Simulation summary

- intermetallic Sc4Mg3Au [P4/mmm]: r2SCAN bare plasma frequency ωpl 3.53 eV, root-mean-square Fermi velocity 4.11 ×10⁵ m/s, interconnect figure of merit ρλ 17.4 ×10⁻¹⁶ Ω m², minimum plasma energy ħω_p 3.22 eV, maximum plasma frequency 3.68 eV, resistivity × MFP along the best axis 15.7 ×10⁻¹⁶ Ω m²
- V2Fe3 [I4/mmm]: r2SCAN bare plasma frequency ωpl 4.59 eV, root-mean-square Fermi velocity 4.14 ×10⁵ m/s, interconnect figure of merit ρλ 10.3 ×10⁻¹⁶ Ω m², minimum plasma energy ħω_p 4.53 eV, maximum plasma frequency 4.62 eV, resistivity × MFP along the best axis 9.79 ×10⁻¹⁶ Ω m²
- YMgCuAu [F-43m]: r2SCAN bare plasma frequency ωpl 5.95 eV, root-mean-square Fermi velocity 6.90 ×10⁵ m/s, interconnect figure of merit ρλ 10.0 ×10⁻¹⁶ Ω m²
- intermetallic TiNi14Zn [P4/mmm]: r2SCAN bare plasma frequency ωpl 3.60 eV, root-mean-square Fermi velocity 2.21 ×10⁵ m/s, interconnect figure of merit ρλ 11.6 ×10⁻¹⁶ Ω m², minimum plasma energy ħω_p 2.93 eV, maximum plasma frequency 3.89 eV, resistivity × MFP along the best axis 10.7 ×10⁻¹⁶ Ω m²